Fe1 N2 Sr1 (space group Cmce, #64), under biaxial strain of +2.25% in the (100) plane, other dimensions fixed; DFT (r2SCAN); average distance from each atom to its closest neighbor 1.970 Å; shortest bond length from Fe to its first coordination sphere 1.738 Å; maximum distance from Fe to its first-shell neighbors 1.897 Å
Ti5 Zn3 (space group Cmmm, #65), in the Ti5Al3 lattice; DFT (r2SCAN); average distance from each atom to its closest neighbor 2.800 Å; ⟨dNN⟩ (Zn site, 12-fold coordination) 2.853 Å